Calculated properties

crystal	space group	theory	result
K3Mn2AuO4	P4/mmm	r2SCAN meta-GGA	cell volume per atom 16.9 Å^3/atom
Na3Fe5O8	P-4, no. 81	r2SCANh	band gap calculated with the r2SCANh hybrid functional 1.47 eV; minimum direct gap minus fundamental gap from r2SCANh 0.30 eV
PaCo2Si2	I4/mmm, no. 139	the free ion's multiplets	300 K effective moment of the f-block ion in the free-ion limit 2.5 Bohr magnetons
FeTiO4	I41md	r2SCAN+U	largest site-resolved magnetic moment 3.39 Bohr magnetons; μ_0M 0.76 T; lowest energy among non-FM spin configurations, referenced to FM 21 meV per magnetic atom
OsB	P63/mmc	r2SCAN meta-GGA	cell volume per atom 10.3 Å^3/atom
Tm2MgPt2	P4/mbm, no. 127	DFT (PBE)	calculated density 11.59 g cm⁻³; D(E_F) 0.57 per eV per atom
BaHgSn	Pnma, no. 62	r2SCAN meta-GGA	E_f -0.68 eV atom⁻¹
NbPdP8	P-1	r2SCAN meta-GGA	calculated density 3.83 g cm⁻³; formation energy ΔE_cp relative to the most competing phases 324 meV per atom; atomization energy per atom 3.82 eV atom⁻¹; D(E_F) 0.38 per eV per atom